First-principles data

r2SCAN+rVV10 gives Cs2AuH2 [Cmce, No. 64] a volumetric mass density of 4.10 g/cm³, an energy above the convex hull of competing phases of 57 meV atom⁻¹, a cohesive energy of 2.26 eV per atom and a total density of states (TDOS) at E_F of 0.29 per eV per atom.

r2SCAN predicts that GdScO2 [R-3m] has a calculated E_g of 0.5 eV.

HSE06 gives Ga23ReB8N32 [P1, No. 1] (remark: the magnetic order is undecided) a total magnetic moment per atom of 0.0 Bohr magnetons per atom.

r2SCAN+rVV10, with faces that a learned potential relaxed and DFT didn't gives CsSnTe2 [P-1, No. 2] an energy of formation of a 5 nm nanocrystal based on surface slabs optimised with an ML potential instead of DFT of -0.623 eV per atom.

HSE06 gives YIn2(BO3)3 [P-3c1, No. 165] a formation energy of -2.5 eV per atom.

r2SCAN+rVV10 predicts that K3TlNbO3F3 [R3c, No. 161] has a total magnetic moment per atom of 0.0 Bohr magnetons per atom.

r2SCAN gives HfTa3Ni2 [Fmm2, No. 42] a square root of the Fermi-surface average of v_F² of 2.69 10⁵ m/s, an a-axis plasma energy ħω_p of 3.69 eV, a b-axis plasma energy ħω_p of 3.62 eV and a plasma energy along the c direction of 3.22 eV.

r2SCAN gives Co4Ga3Ge [Im-3m, No. 229] a K_0 of 187 GPa.

r2SCAN predicts that the LaPt4Hg(10-13) surface [P6_3mc, No. 186] has an E_surf of 1.2 J/m2.

r2SCAN gives TaCoPtZn [F-43m, No. 216] a formation energy of -0.4 eV per atom.

r2SCAN gives the alpha-BaAl2Ge2(001) surface (remark: on (001), nearest to Al and Ge) an E_a(NH3(g) dissociative adsorption, r2SCAN) of 0.16 eV, a r2SCAN NH3* dissociation barrier of 0.84 eV, a r²SCAN transition state energy for dissociative chemisorption of NH3 of 0.16 eV and a r2SCAN dissociative adsorption energy of NH3 (adjacent fragments) of -1.14 eV.

r2SCAN+rVV10 predicts that Rb5Ag42 [Cmmm, No. 65] has a mean atomic volume of 25 Å³ per atom.

r2SCAN gives CoScS [F-43m] a formation energy of -0.8 eV per atom.

r2SCAN predicts that NaY2Se3 [P6_3/mmc, No. 194] has a mean atomic volume of 25 Å³ per atom.

r2SCAN gives a H interstitial defect in W7Tc5Zn2Si22 [P4/mmm, No. 123] a H–host binding energy for a single guest atom of -1.42 eV, an effective volume of one added hydrogen atom of 3.7 Å3 and a ΔM_tot of the cell on adding one H atom of 0.00 Bohr magnetons.

HSE06 gives B8SbAs5P2 [Pm] a calculated minimum vertical gap between the valence and conduction bands of 1.66 eV and a calculated E_g (with SOC) of 1.60 eV.

r2SCAN+rVV10 predicts that FeNiGa6 [Pmn21] has a formation energy of -0.1 eV per atom.

r2SCAN gives the Cu6PtO8(011) surface [Immm, No. 71] (slab: large) a DFT-r2SCAN H2O adsorption energy of -1.38 eV, a DFT-r2SCAN NH3 adsorption energy of -2.03 eV and a ΔE_ad(H2O) − ΔE_ad(NH3) from DFT with r²SCAN of 0.65 eV.

G0W0 from r2SCAN predicts that Li2CdSiTe4 [I-4, No. 82] (start: r²SCAN) has a minimum direct G0W0 band gap (r2SCAN starting point) of 3.15 eV and an E_g,dir − E_g (G0W0 on r2SCAN) of 0.19 eV.

r2SCAN predicts that Sc2Zr2GeS8 [C2/m, No. 12] has a formation energy of -1.7 eV per atom.

r2SCAN predicts that Nb6IrSn [Pm-3, No. 200] (element: Ir) has a surface energy of the most stable facet and termination of 1.52 J/m2, a work function of the most stable termination of the lowest-energy surface of 4.29 eV and a proportion of iridium on the lowest-energy crystal face as viewed from above of 0.00 %.

r2SCAN gives beta-VTeO4 a volumetric mass density of 4.96 g/cm³, an energy above the convex hull of competing phases of 8 meV atom⁻¹ and a cohesive energy of 4.91 eV per atom.

r2SCANh predicts that Mn11GaGe11O33(BO3) [P1, No. 1] has a volumetric mass density of 4.97 g/cm³ and an energy above the convex hull of competing phases of 24 meV atom⁻¹.

r2SCAN gives Rb3Nb8O12 [I4mm, No. 107] (remark: the magnetic order is undecided) a total magnetic moment per atom of 0.0 Bohr magnetons per atom.